An O atom (neighbours Zn at 1.99 Å (which has 5 O), In at 2.01 Å (4 O), In at 2.07 Å (5 O); 2.66 Å from the defect) at an O vacancy holding one H (charge +1; as H on metal; the missing O was bonded to 2 In and 1 Ga; nearest metals Ga at 1.6 Å, In at 2.1 Å, In at 2.9 Å, In at 3.1 Å and Ga at 3.2 Å) in amorphous In-Ga-Zn-O (In:Ga:Zn = 4:2:3) was studied in LAK ΔSCF on r2SCAN geometries (remark: not checked against measurements; a learned potential made the glass; without the cell's charged background, about 0.2 eV higher per unit of positive charge), where its E_B(O 1s) − ⟨E_B(O 1s, defect-free film)⟩ equals -0.35 eV.